With revPBE, we obtain for rock-salt ZrB (Fm-3m, no. 225) a density of states within about 0.2 eV of the Fermi energy of 0.578 states/eV per atom and a mean Fermi speed of 6.471 10⁵ m/s.
With r2SCAN, we obtain for RuAl2 intermetallic (P4/mmm, no. 123) a density of states within about 0.2 eV of the Fermi energy of 0.337 states/eV per atom, a mean Fermi speed of 8.709 10⁵ m/s, an orientationally averaged unscreened plasma frequency of 6.533 eV, an in-plane Drude plasma frequency of 6.970 eV, a free-carrier plasma energy in the c direction of 5.558 eV and a bulk resistivity × MFP, directional mean of 10.56 10⁻¹⁶ Ω m².